First-principles data

C₇H₆CuN₅ (space group P2₁) | r2SCAN+rVV10 | number of electrons in occupied 1s states per H atom 0.6 | occupied H 1s band centre relative to the VBM -6.92 eV
ScPtIn (space group P-62m) | r2SCAN | number of electrons in occupied 3d states per Sc atom 1.8 | E_F-referenced center of mass of the occupied Sc 3d partial DOS -2.16 eV | number of electrons in occupied 5d states per Pt atom 9.0 | E_F-referenced center of mass of the occupied Pt 5d partial DOS -3.46 eV | number of electrons in occupied 5s states per In atom 1.2 | E_F-referenced center of mass of the occupied In 5s partial DOS -6.09 eV